First-principles data

| crystal | space group | system | method | result |
|---|---|---|---|---|
| Ruddlesden-Popper Ba2PbO4 | I4/mmm | - | HSE06@PBE | calculated smallest direct gap 2.778 eV |
| CMoSi | No. 107 | arsenic replacing carbon (As_C), 1/9 substitution | MACE-MPA-0 (machine-learned potential) | substitution energy -0.89 eV |